Simulation summary

Σ3 (111)[1-10] symmetric tilt grain boundary in fcc Cu, pulled along its normal at 0 K with the lateral lattice held, 12-site bicrystal 2.5 Å across at its narrowest with boundaries 12 Å apart, 450 eV cutoff, strain counted from the clean bicrystal's length / r2SCAN / distance between the Cu-Cu neighbours that the load stretches most (at 0% strain) 2.54 Å / radius of the largest empty sphere between nuclei at 0% strain 1.7 Å